DFT results

1. slab model of the tetragonal ZrO2 (001) surface (P42/nmc, free-standing, 6 cation layers), both surfaces with 1 × (2 F in place of one O) per 26 Å² cell each, indexed to a 3.6 Å × 3.6 Å × 5.2 Å cell: r2SCAN+rVV10 (remark: not checked against measurements; the film left that phase as it relaxed, and what it became depends on the search; the k-mesh can miss a band edge) ionisation energy (mean of both faces) 8.30 eV, electron affinity (mean of both faces) 3.72 eV, calculated band gap (counting any surface states) 4.58 eV
2. free-standing (100) slab of polar orthorhombic (Pca21) HfO2 with 6 cation layers, c as the polar axis, uptake of 1 H2O per surface in a 25 Å² cell: one-shot HSE06 on r2SCAN+rVV10 orbitals and geometries (remark: not checked against measurements; sensitive to the arrangement of H; the k-mesh can miss a band edge) ionisation energy (mean of both faces) 7.88 eV, electron affinity (mean of both faces) 1.71 eV, calculated band gap (counting any surface states) 6.17 eV